Computed values

sulfur at the coincidence-lattice interface of rhodium (111) with the aluminum-terminated (0001) face of α-phase Al₂O₃ (solute coverage 1 atom per 0.75 nm², 3:1 coincidence cell, 30° rotation, Al₂O₃ strained -2.2% and -2.2%) was studied in r2SCAN (remark: this method missed its lab check; an idealized interface, with no sites tried inside the Al2O3; the cell's two interfaces act on each other across the thin layer; the host has moments that may be an artifact), where its Rice-Wang embrittlement energy per solute atom, signed negative for embrittlers and positive for cohesion enhancers, solute ending up on the Rh fracture surface equals -2.38 eV and its change in work of separation per area for cleavage that leaves the solute on rhodium equals -0.51 J m⁻².
Within ωB97M-V//ωB97X-D3(BJ), the gas-phase abstraction MoH2Cp2 + OH → MoHCp2 + H2O (remark: this method missed its lab check on activation energies) is found to have a 298 K activation enthalpy for the doublet channel measured from the separated-reactant asymptote of -25.4 kJ/mol.
Cu-substituted Mo(111) (one host atom replaced in the top layer) was studied in r2SCAN+rVV10 on rescaled rev-vdW-DF2 geometries (remark: the same calculation in rev-vdW-DF2 missed its lab check on pure metals), where its Cu-for-Mo substitution energy vs. solid copper and molybdenum equals -0.16 eV.
ZrO₂ (polar orthorhombic Pca2₁) doped with Ca on 3.12% of the cation sublattice and charge-balanced by vacancies on 1.56% of O sites ((001) thin film, -1% epitaxial strain, one Zr₃₁CaO₆₃ SQS supercell, lowest unconstrained path found for ferroelectric switching of 32 f.u.) was studied in LDA (remark: not checked against measurements), where its ΔE_sw (switching barrier) equals 19.5 meV per formula unit.
Within r2SCAN+rVV10, WOCl₄ on Si(111) terminated by one H atom per surface Si atom (non-dissociative adsorption, θ = 0.87 nm⁻²) (remark: not checked against measurements; the gap nearly closes, so it's sensitive to the cell and method) is found to have a binding energy to the surface (negative if bound) of -0.44 eV.
Within optB88-vdW//rev-vdW-DF2, CH2CNCH2 adsorbed on Al-terminated RuAl(100) (remark: the same calculation in rev-vdW-DF2 missed its lab check) is found to have a ΔE_f (vs. CH₄(g), NH₃(g), H₂(g)) of 2.84 eV.
Within r2SCAN, Nb (space group Im-3m) (in shear on (112) along [-1-11], other stresses relaxed) (remark: the structure may change to another form before the highest stress) is found to have a deformation energy (14% strain in shear) of 31.1 meV atom⁻¹, a deformation energy (17.5% strain in shear) of 52.9 meV atom⁻¹, a deformation energy (21% strain in shear) of 77.7 meV atom⁻¹, a deformation energy (22.8% strain in shear) of 90.2 meV atom⁻¹ and a deformation energy (24.5% strain in shear) of 102.0 meV atom⁻¹.
Al–Ti co-doped polar o-phase Hf₀.₅Zr₀.₅O₂ (Pca2_1) with Al on 12.5% and Ti on 6.25% of cation sites, compensated by vacancies on 3.12% of O sites (fully relaxed, single Hf₁₃Zr₁₃Al₄Ti₂O₆₂ SQS) was studied in HSE06 (remark: not checked against measurements; the polar phase is strongly distorted; a more distorted form of the stress-free polar phase is lower), where its average high-frequency dielectric constant ε_∞ equals 4.34.